Calculated properties

compound	symmetry	system	theory	remark	result
B2O9S2	C2	-	r2SCAN+D3(BJ)	-	atomic volume 10.6 A^3/atom
C3GePb3Sn	Amm2	-	PET-OMat-S (machine-learned potential)	-	lowest optical-branch frequency at the BZ center (negative for an imaginary mode) 39.97 cm^-1
CuScTi	P4/nmm	-	BEEF-vdW	-	atomic volume 17.6 A^3/atom
LiScAuGa	F-43m	-	r²SCAN	-	average electron effective mass 0.89 mₑ
Rb2NaRhI5Br	Cm	-	HSE	-	computed Eg 2.21 eV
Na2LiSb	F-43m	-	GGA-PBEsol	-	signed birefringence (nε − nω) 0.000
wurtzite MgTe	P63mc	+4.5% shear strain between [11-20] and [1-100]	GGA-PBEsol	-	lowest optical-branch frequency at the BZ center (negative for an imaginary mode) 35.34 cm^-1; mean clamped-ion dielectric constant 5.610; static refractive index n(0) averaged over directions 2.369
BiMgO3	R-3	-	r²SCAN	-	atomic volume 13.5 A^3/atom
BeMgSn2As4	I-4	-	PET-OMat-S+D3(BJ) (machine-learned potential)	without LO-TO splitting	top zone-centre optical mode 512 cm^-1
Ag2Ca3	P-3m1	-	optPBE-vdW	-	near-Fermi-level density of states (DOS, window half-width ≈ 0.2 eV) 0.832 states/eV per atom
Mg4Sc4ZnCu	Cmmm	-	r²SCAN	-	atomic volume 21.0 A^3/atom
HLiO3Pr2	Immm	-	MACE-MPA-0 (machine-learned potential)	-	B0 133 GPa
NNb	I41md	+1.2% (001) biaxial strain	CHGNet 0.3.0+D3(BJ) (machine-learned potential)	-	strain energy 3.651 meV atom⁻¹; mean in-plane stress (negative in compression) 4.078 GPa
AlInN4Sc2	Pm	-	GGA-PBEsol	-	Debye temperature ΘD from the average sound velocity 478.5 K
CsI6SrTl	P312	-	M05	-	computed lowest direct band-gap energy E_dir 2.914 eV
ordered Ni2Ge0.5Si0.5	P4/mmm	-	MACE-MPA-0 (machine-learned potential)	doubtful: it relaxed to a cell whose proportions differ from the given one's by over 8%	atomic volume 13.1 A^3/atom